DFT results

formula, theory, work of separation [J/m²], shortest distance across [Å], interface dipole [eV]
orthorhombic Bi2S3(100)/cubic Si(110), r2SCAN+rVV10, 1.23, 2.16, -0.856